| Crystal | Space group | Case | Theory | Result |
|---|---|---|---|---|
| orthorhombic Sr₂LaCu₂GaO₇ (310) | Ima2, No. 46 | terminated by Cu over Sr and, on the other side, terminated by Cu over Ga | DFT-r2SCAN | mean surface energy 1.19 J/m²; mean tensile surface stress averaged over directions -0.1 N/m |
| cubic Nb₃Cr₃N (111) | Fd3̄m, No. 227 | terminated by 3 Nb over CrN₃ and, on the other side, terminated by 3 Cr over 3 Nb | DFT-r2SCAN | mean surface energy 2.37 J/m²; mean tensile surface stress averaged over directions 0.8 N/m |
| monoclinic V₈GaC₄ (001) | C2/m, No. 12 | terminated by Ga over V and, on the other side, terminated by V over C | DFT-r2SCAN | mean surface energy 2.55 J/m²; mean tensile surface stress averaged over directions 1.1 N/m |
| CaY4Bi5 | Immm | (001) surface, ending in CaBi over Y and, on the other side, ending in Y over Bi | r2SCAN+rVV10 | mean surface energy 0.97 J/m²; mean tensile surface stress averaged over directions 1.1 N/m |
| tetragonal AgCuHgGeTe₄ (001) | I4̄, No. 82 | terminated by a half-occupied layer of AgCu over 2 Te | r2SCAN+rVV10 | mean surface energy 0.52 J/m²; mean tensile surface stress averaged over directions 0.2 N/m |
| orthorhombic Ba₂Al₆O₁₁ (001) | Pnnm, No. 58 | terminated by AlO₂ (out of AlO₄) over Ba₄Al₂O₆ and, on the other side, terminated by 2 O (out of AlO₄) over 2 Al | DFT-r2SCAN | mean surface energy 1.61 J/m²; filled surface states above valence top 0.86 eV; empty surface states below conduction bottom 1.21 eV; mean tensile surface stress averaged over directions 0.7 N/m |
| rhombohedral Ba₄YMn₃O₁₂ (0001) | R3̄m, No. 166 | terminated by 2 O (out of 3 O) over Ba and Mn and, on the other side, terminated by O (out of 3 O) over Mn | DFT-r2SCAN | mean surface energy 0.82 J/m²; mean tensile surface stress averaged over directions -0.8 N/m |
| NbS | P-6m2 | (10-10) surface, ending in Nb over S and, on the other side, ending in S over Nb | DFT-r2SCAN | mean surface energy 1.23 J/m²; mean tensile surface stress averaged over directions 1.3 N/m |